tetragonal Ba3CaSe4 in P4/mmm, tetragonal, -3% uniaxial strain parallel to [110] by GGA-PBEsol (remark: without LO-TO splitting) → ω_max(Γ) 185 1/cm
Ge4SeTe3 in Cmmm by GGA-PBEsol → wavenumber of the lowest-lying optical phonon at the Brillouin zone centre (negative if imaginary) -86.82 1/cm